Calculated properties

Within r²SCAN, Pd2Ag3Au2 in C2/m is found to have a C44 of 51.9 GPa, a C55 of 33.5 GPa, a C66 of 54.6 GPa, a C15 of -18.1 GPa, a C25 of 1.2 GPa and a C35 of 17.4 GPa.
Within r²SCAN, Gd2CuS2O14Te2 in P-1 is found to have a C11 of 123 GPa, a C12 of 25.0 GPa, a C13 of 41.6 GPa, a C22 of 103 GPa, a C23 of 39.6 GPa and a C33 of 85.6 GPa.
Fe2Cu3CaSb2O12 in Pn-3 was studied in r2SCAN+U, where its C11 equals 356 GPa, its C12 equals 127 GPa and its C44 equals 95.2 GPa.
Within r²SCAN, Zr2HfMg2 in I4/mmm is found to have a C11 of 142 GPa, a C12 of 22.1 GPa, a C13 of 54.8 GPa, a C33 of 77.9 GPa, a C44 of 66.9 GPa and a C66 of 26.2 GPa.
In2GeSe in I-42d was studied in r2SCAN+rVV10, where its C11 equals 66.7 GPa, its C12 equals 43.2 GPa, its C13 equals 40.9 GPa, its C33 equals 72.4 GPa, its C44 equals 29.0 GPa and its C66 equals 31.3 GPa.
Within r²SCAN, CsCl-type ZnSm is found to have a C11 of 80.4 GPa, a C12 of 44.7 GPa and a C44 of 37.9 GPa.
Within r²SCAN, Mo2YB6 in Immm is found to have a C11 of 424 GPa, a C12 of 155 GPa, a C13 of 106 GPa, a C22 of 407 GPa, a C23 of 173 GPa and a C33 of 494 GPa.
Ruddlesden-Popper Sr2SnO4 in I4/mmm was studied in r²SCAN, where its C11 equals 238 GPa, its C12 equals 49.1 GPa, its C13 equals 79.8 GPa, its C33 equals 247 GPa, its C44 equals 65.4 GPa and its C66 equals 62.8 GPa.
Within r²SCAN, Sn2GaPtBa in I4mm is found to have a C11 of 114 GPa, a C12 of 33.7 GPa, a C13 of 50.6 GPa, a C33 of 114 GPa, a C44 of 36.1 GPa and a C66 of 33.3 GPa.
Within r²SCAN, Na2Zn(SeO4)2·2H2O in P-1 is found to have a C45 of 0.5 GPa, a C46 of -0.8 GPa and a C56 of 2.4 GPa.
Fe2Sc3Ge4 in P-1 was studied in r²SCAN, where its C45 equals -0.3 GPa, its C46 equals 3.8 GPa and its C56 equals 9.8 GPa.
Within r²SCAN, AuPtBa6 in P-31c is found to have a C11 of 23.9 GPa, a C12 of 8.0 GPa, a C13 of 7.5 GPa, a C33 of 28.7 GPa, a C44 of 6.7 GPa and a C15 of -0.9 GPa.